Calculated properties

When cubic LaB$_6$ (space group Pm$\bar{3}$m) is calculated with GGA-PBEsol, the logarithmic mean energy of the phonons that couple is 28.2 meV and the product of λ and the phonons' mean square energy is 739 meV².
We ran optB86b-vdW on TlSn2Se2Cl (space group Pmn21) and found that its volume is 28.5 Å³/atom.
When rhombohedral LiHoS$_2$ (space group R$\bar{3}$m) is calculated with r2SCAN+rVV10, the formation energy is -2.15 eV/atom.
When tetragonal LaCoGe$_3$ (space group I4mm) is calculated with r²SCAN, the magnetic moment is 0.00 μB/atom.
Measurements on Li4SiO4 (P21/m) find a refractive index of 1.6 (single value listed). We ran r2SCAN, of the electrons alone, at long wavelengths on tetragonal Li$_4$SiO$_4$ (space group P4$_2$/m) and found that its refractive index is 1.578 and its birefringence is 0.001.
When orthorhombic NaBO$_2$ (space group Cmc2$_1$) is calculated with r²SCAN, the electronic permittivity is 2.17.
When rhombohedral Li$_5$HgBi (space group R3m) (wavelength: 555, thickness: 10) is calculated with r2SCAN, from the optical spectrum, the plasma energy of the free electrons is 4.15 eV.
When B2 ScPt (space group Pm$\bar{3}$m) is calculated with GGA-PBEsol, the density is 11.51 g/cm³ and the states at Fermi level is 0.63 per eV per atom.